Task: estimate the r2SCAN+U result for CrAsO₄ in I4₁md (element: Li).
Answer: avg. E_bind of interstitial Li 2.12 eV per atom, average Li intercalation voltage 2.12 V, relative volume change on filling with lithium 49.4 %, moles of Li atoms taken up per mole of host formula units 2 and ΔE vs. competing phases (Li-filled host) 244 meV per atom

Q: What does r2SCAN+U give for Cr₈O₂₁ in P-1 (element: Li)?
A: The avg. E_bind of interstitial Li is 3.72 eV per atom, the average Li intercalation voltage is 3.72 V, the relative volume change on filling with lithium is 12.6 %, the moles of Li atoms taken up per mole of host formula units is 2 and the ΔE vs. competing phases (Li-filled host) is 72 meV per atom.

Task: estimate the r2SCAN+U result for NiCr₂O₇ in C2 (element: Li).
Answer: avg. E_bind of interstitial Li 3.42 eV per atom, average Li intercalation voltage 3.42 V, relative volume change on filling with lithium -2.3 %, moles of Li atoms taken up per mole of host formula units 1 and ΔE vs. competing phases (Li-filled host) 88 meV per atom

Q: What does r2SCAN+U give for SrNiOsO6 in P312 (element: Li)?
A: The avg. E_bind of interstitial Li is 2.84 eV per atom, the average Li intercalation voltage is 2.84 V, the relative volume change on filling with lithium is 4.8 %, the moles of Li atoms taken up per mole of host formula units is 1 and the ΔE vs. competing phases (Li-filled host) is 77 meV per atom.

Task: estimate the r²SCAN result for spinel Na₂MoO₄ (element: Li).
Answer: avg. E_bind of interstitial Li 0.53 eV per atom, average Li intercalation voltage 0.53 V, relative volume change on filling with lithium -3.8 % and ΔE vs. competing phases (Li-filled host) 96 meV per atom

Task: estimate the r2SCAN+U result for CaFeF6 in Cc (element: Li).
Answer: mean binding energy of Li in the voids 6.61 eV per atom, mean voltage on filling with Li 6.61 V, swelling on filling with Li 0.8 %, energy above rivals once filled with Li -10 meV per atom and mean voltage of filling it with Li 6.61 V

Task: estimate the r2SCAN+U result for LiFe₂NbO₆ in Fdd2 (element: Li).
Answer: avg. E_bind of interstitial Li 2.67 eV per atom, average Li intercalation voltage 2.67 V, relative volume change on filling with lithium 0.5 %, moles of Li atoms taken up per mole of host formula units 0.5 and ΔE vs. competing phases (Li-filled host) 89 meV per atom

Task: estimate the r2SCAN+U result for NiInF6 in P312 (element: Li).
Answer: mean binding energy of Li in the voids 6.39 eV per atom, mean voltage on filling with Li 6.39 V, swelling on filling with Li 3.6 %, energy above rivals once filled with Li -6 meV per atom and mean voltage of filling it with Li 6.39 V